bare AlN(10-10) surface, surface N atom (bonded to 3 Al, and to Si of the adsorbate; 0.1 Å above the adsorbate-free surface's top heavy atom) beside reacted SiH2Cl2 (split into ClH2Si (on Al and N) and Cl (on Al)), adsorbed at an areal density of 1.08/nm² | r2SCAN+rVV10 (remark: other products may be lower) | N-Al bond length (min) 1.95 Å | max. N-Al bond distance 1.96 Å | N–Si bond length to the adsorbate 1.73 Å